Computed values

Crystal; Space group; System; Functional; Remark; Result
rhombohedral AlSiSe; R-3m, rhombohedral; -; r2SCAN+D4 with the gap of HSE06; the shortest wavelength that was tried; shortest anomalous-dispersion wavelength λ_min of a waveguide 768 nm
monoclinic SrCaB12O8N8; C2, monoclinic; temperature: 300, mass of: Sr, mass: 152.0; Boltzmann equation in r2SCAN, with Sr's mass set to 152; -; "wave-like tunneling fraction of the lattice thermal conductivity at 300 K from the Boltzmann transport equation in r2SCAN with the mass of one element altered 6.73 %; relative weight of four-phonon processes in the scattering of heat-conducting phonons at 300 K after changing the mass of one atomic species (r2SCAN Boltzmann transport) 14.3 %; phonon MFP at 50% κL accumulation at 300 K from the r2SCAN BTE with the atomic mass of one element modified 10.2 nm; a-axis lattice thermal conductivity κ_lat at 300 K with mass substitution on one element (r2SCAN, phonon BTE) 4.32 W/(m K); b-direction κph at 300 K from the Peierls–Boltzmann equation at the r²SCAN level, with one element assigned a different atomic mass 17.02 W/(m K); c-axis lattice thermal conductivity at 300 K from the Boltzmann transport equation in r2SCAN with the atomic mass of one element altered 2.24 W/(m K)"